First-principles data

According to PET-OMat-S (machine-learned potential), Ga4HgP4Te (R3m) has a shear modulus (VRH average) of 12.14 GPa, a polycrystalline Young's modulus (Hill) of 34.21 GPa, an elastic stiffness constant C11 of 106.8 GPa, an elastic stiffness constant C12 of 36.00 GPa, an elastic stiffness constant C13 of 36.62 GPa and an elastic stiffness constant C33 of 136.2 GPa.